Simulation summary

* orthorhombic In1 Li1 S4 Si1 (Imma, orthorhombic): r2SCAN+rVV10 magnetic moment 0.0 Bohr magnetons per atom